Computed values

With r2SCAN on r2SCAN+rVV10 geometries, we obtain for a surface Si atom (bonded to 3 O, and to O of the adsorbate; 3.4 Å below the adsorbate-free surface's top heavy atom) beside adsorbed atomic O on am-SiO₂ with a surface OH concentration of 4.1 per nm² (adsorbed at a surface density of 0.69 × 10¹⁴ per cm²) (remark: one small patch, and a learned potential made the glass; the surface is metastable, as it has a lower form; a bond of the surface opens) a Si Bader charge (ground state) of 3.22 e and a Bader charge on Si in the core-hole state, including the charge of the hole of 3.46 e.

With r²SCAN, we obtain for the Oᵢ-Nᵢ associate in 4H-SiC (4H structure, charge state -1, at the carbon site coordinated by 4 silicon atoms at 1.88 to 1.90 Å) a Si Bader charge (mean of 2 atoms, 2.8 Å from defect centre) of 2.75 e, a C Bader charge (mean of 3 atoms, 3.0 Å from defect centre) of -2.71 e and a C Bader charge (mean of 2 atoms, 3.6 Å from defect centre) of -2.73 e.

Calculations on a Si atom (in Cl5Si2; bonded to 3 Cl and Si) of reacted Si2Cl6 (split into Cl5Si2 (on Cu) and Cl (on Cu)) on adsorbate-free Cu(111) (adsorbed at a surface density of 1.14 × 10¹⁴ per cm²) with r2SCAN on r2SCAN+rVV10 geometries (remark: other products may be lower) yield a Si Bader charge (ground state) of 1.88 e, a Bader charge on Si in the core-hole state, including the charge of the hole of 1.25 e and an increase in the adsorbate's Bader electron population with the core hole (an overestimate of the charge transfer) of 0.72.

With r2SCAN on r2SCAN+rVV10 geometries, we obtain for a Si atom (in C3H9Si; bonded to 3 C, and to N of the surface) of the adsorbed product of the step N-H* + SiMe3(NMe2) → N-SiMe3* + HNMe2 on (101̄0) face of beta-Si₃N₄ bearing 4.5 NH₂ and 4.5 NH species per square nanometre (adsorbed at a surface density of 0.76 × 10¹⁴ per cm²) (remark: the product may have lower forms) a Si Bader charge (ground state) of 2.87 e, a Bader charge on Si in the core-hole state, including the charge of the hole of 2.15 e and an increase in the adsorbate's Bader electron population with the core hole (an overestimate of the charge transfer) of 0.32.

With r2SCAN on r2SCAN+rVV10 geometries, we obtain for a surface Si atom (bonded to 3 Si, and to O of the adsorbate; level with the adsorbate-free surface's top heavy atom) beside reacted acetic acid (turned into C2H5O2 (with H from the slab, on Si)) on hydrogen-passivated Si(111) surface with one H per outermost Si atom (adsorbed at a surface density of 0.87 × 10¹⁴ per cm²) (remark: other products may be lower) a Si Bader charge (ground state) of 0.88 e and a Bader charge on Si in the core-hole state, including the charge of the hole of -0.33 e.

With r2SCAN on r2SCAN+rVV10 geometries, we obtain for a surface Si atom (bonded to 3 Co and 3 Si, and to Ta of the adsorbate; level with the adsorbate-free surface's top heavy atom) beside intact adsorbed TaCl5 on bare CoSi2(111), ending in a Si-Co-Si trilayer (coverage 0.91 per nm²) (remark: at best metastable, as a reacted form is lower) a Si Bader charge (ground state) of 0.53 e and a Bader charge on Si in the core-hole state, including the charge of the hole of -0.37 e.

With r2SCAN on r2SCAN+rVV10 geometries, we obtain for a surface Si atom (bonded to 4 Ni and Si, and to N of the adsorbate; level with the adsorbate-free surface's top heavy atom) beside intact adsorbed HNEtMe on pristine (010) facet of Pnma NiSi (smallest lattice constant b) (adsorbed at a surface density of 0.89 × 10¹⁴ per cm²) (remark: the thin slab distorts; the surface is metastable, as it has a lower form) a Si Bader charge (ground state) of 0.74 e and a Bader charge on Si in the core-hole state, including the charge of the hole of 0.00 e.